Formula & Space group & Theory & Energy of formation [eV/atom] & observed \\
\hline
PrAlO3 & R-3c & optB88-vdW & -3.57 & - \\
perovskite YTiO$_{3}$ & Pnma, #62 & revPBE & -3.03 & - \\
MnSn$_{2}$ & I4/mcm, #140 & optB88-vdW & 0.04 & formation enthalpy -27.4 kJ/mol (tetragonal, 298 K) \\
K$_{3}$NaSn$_{3}$Se$_{8}$ & P4/nbm, #125 & hybrid DFT (HSE06) & -0.87 & - \\